r2SCAN predicts that C on Si's site next to interstitial N in diamond cubic Si (Fd-3m) (charge +1, Cs symmetry, local vibrational mode: the 2nd highest of 5) has a fraction of the mode's kinetic energy localized on the defect's N atom of 0.78, a kinetic energy fraction of the mode localized on the larger contributor of the 2 Si neighbors at 1.80 Å from the defect N of 0.10, a mode KE fraction on one Si at 1.80 Å from defect N (lower of 2 values) of 0.10 and an angle between ⟨110⟩ and the displacement of the defect N atom of 0 deg.
r2SCAN gives a complex of titanium replacing silicon and magnesium replacing silicon in β-Si₃N₄ (charge -2, C1 symmetry, local vibrational mode: the highest of 4, mostly of atoms other than the defect's Mg) a kinetic energy distribution (KED) fraction for the more strongly contributing of 2 N atoms located 1.94 Å from the defect Mg of 0.69, a fractional contribution of a nearby silicon atom to the kinetic energy of the mode (greater of 2 such contributions) of 0.09, a normalised kinetic energy distribution (KED) weight of the Si atom contributing less to the mode out of 2 nearby of 0.07 and a fractional contribution to the mode's kinetic energy from the smaller contributor of 2 nitrogen atoms 1.94 Å from the defect's magnesium of 0.03.
r2SCAN gives a complex of yttrium replacing hafnium and silicon replacing hafnium in monoclinic HfO₂ (charge -1, C1 symmetry, local vibrational mode: the 2nd highest of 3, mainly a stretch of O-Si) (remark: the structure may be metastable in r2SCAN) a fractional contribution to the kinetic energy of the mode from one oxygen atom located 1.64 Å from the defect silicon of 0.58, a fraction of the mode's kinetic energy localized on the defect's Si atom of 0.26 and a fractional contribution to the kinetic energy of the mode from one oxygen atom located 1.63 Å from the defect silicon of 0.08.
r2SCAN predicts that Be on Si's site next to interstitial H in 4H-SiC (P63mc) (4H polytype, charge -1, nearly C3v symmetry, local vibrational mode: the 3rd highest of 4, in a phonon gap) has a fraction of the mode's kinetic energy on a C atom 1.07 Å from the defect's H atom of 0.48, a fraction of the mode's kinetic energy localized on the defect's Be atom of 0.09, a fractional contribution of a nearby silicon atom to the kinetic energy of the mode (greater of 2 such contributions) of 0.08, a fraction of the mode's kinetic energy localized on the defect's H atom of 0.05 and a normalised kinetic energy distribution (KED) weight of the Si atom contributing less to the mode out of 2 nearby of 0.03.
r2SCAN gives a complex of a native oxygen interstitial and a hydrogen interstitial in alpha-Al₂O₃ (charge +1, C1 symmetry, local vibrational mode: the 2nd highest of 4, a bend or wag of H across its bond to O) a fraction of the mode's kinetic energy localized on the defect's H atom of 0.98 and an angle of the mode eigenvector to the crystallographic c axis at the defect's hydrogen atom of 57 deg.
r2SCAN gives a complex of a hydrogen interstitial and tin replacing silicon in low quartz (SiO₂) (charge -1, C1 symmetry, local vibrational mode: the 2nd highest of 2, a bend or wag of H across its bond to O, in a phonon gap) (remark: less sure, as it changed much in a smaller cell) a fraction of the mode's kinetic energy localized on the defect's H atom of 0.43, a fractional contribution to the kinetic energy of the mode from one oxygen atom located 0.99 Å from the defect hydrogen of 0.26, a fraction of the mode's kinetic energy on a nearby Si atom of 0.11, a fraction of the mode's kinetic energy on a nearby O atom of 0.06 and an angle of the mode eigenvector to the crystallographic c axis at the defect's hydrogen atom of 89 deg.
r2SCAN gives a complex of a hydrogen interstitial and silicon replacing gallium in wurtzite GaN (P6₃mc, No. 186) (charge 0, Cs symmetry, local vibrational mode: the 2nd highest of 11) a fraction of the mode's kinetic energy localized on the defect's H atom of 0.95 and an angle of the mode eigenvector to the crystallographic c axis at the defect's hydrogen atom of 89 deg.
r2SCAN gives a complex of a hydrogen interstitial and magnesium replacing zinc in InGaZnO₄ (P2/m, No. 10) (Ga and Zn ordered in rows, charge +1, C1 symmetry, local vibrational mode: the 3rd highest of 3, a bend or wag of H across its bond to O) (remark: may lie within the host's longitudinal optical band) a fraction of the mode's kinetic energy localized on the defect's H atom of 0.65, a fractional contribution to the kinetic energy of the mode from one oxygen atom located 0.97 Å from the defect hydrogen of 0.04, a fraction of the mode's kinetic energy on a nearby O atom of 0.03 and a fraction of the mode's kinetic energy on a nearby Mg atom of 0.03.
r2SCAN predicts that a complex of a hydrogen interstitial and aluminum replacing zirconium in HfZrO₄ (Pc, No. 7) (polar orthorhombic phase, Hf and Zr in alternate (001) planes, charge -2, C1 symmetry, local vibrational mode: the 2nd highest of 3) has a fraction of the mode's kinetic energy localized on the defect's H atom of 0.93, a fractional contribution to the kinetic energy of the mode from one oxygen atom located 2.26 Å from the defect hydrogen of 0.03 and a fractional contribution to the kinetic energy of the mode from one oxygen atom located 2.29 Å from the defect hydrogen of 0.03.
r2SCAN predicts that a native phosphorus interstitial in cubic GaP (charge +1, Cs symmetry, local vibrational mode: the 4th highest of 6 found about its light atoms, mainly a stretch of Ga-P) (remark: further local modes may be missing; may lie within the host's longitudinal optical band) has a fraction of the mode's kinetic energy localized on the defect's P atom of 0.33, a fraction of the mode's kinetic energy on a Ga atom 2.21 Å from the defect's P atom of 0.17, a fraction of the mode's kinetic energy on a nearby P atom of 0.14 and an angle between ⟨111⟩ and the displacement of the defect P atom of 25 deg.
r2SCAN gives a complex of a hydrogen interstitial and boron replacing beryllium in wurtzite BeO (P6₃mc, No. 186) (charge -2, C1 symmetry, local vibrational mode: the highest of 3, mainly a stretch of B-H) a fraction of the mode's kinetic energy localized on the defect's H atom of 0.92, a fraction of the mode's kinetic energy localized on the defect's B atom of 0.07 and an angle of the mode eigenvector to the crystallographic c axis at the defect's hydrogen atom of 63 deg.
r2SCAN gives a complex of a hydrogen interstitial and aluminum replacing zirconium in monoclinic ZrO₂ (charge -2, C1 symmetry, local vibrational mode: the 3rd highest of 3) a fraction of the mode's kinetic energy localized on the defect's H atom of 0.79, a fractional contribution to the kinetic energy of the mode from one oxygen atom located 2.33 Å from the defect hydrogen of 0.09 and a fractional contribution to the kinetic energy of the mode from one oxygen atom located 1.88 Å from the defect aluminum of 0.03.